Simulation summary

TPSS predicts that a neutral H interstitial in rhombohedral Sb (R-3m) (32-atom cell, from the pure elements) (remark: doubtful: it includes the strain energy of another functional's geometry) has a formation energy of 1.20 eV.
rev-vdW-DF2 predicts that a neutral hafnium vacancy (site 2 of 2) in HfTiN2 (P2/m) (24-atom simulation cell, with respect to the elemental phases) (remark: doubtful: it includes the strain energy of another functional's geometry) has a formation energy of 3.13 eV.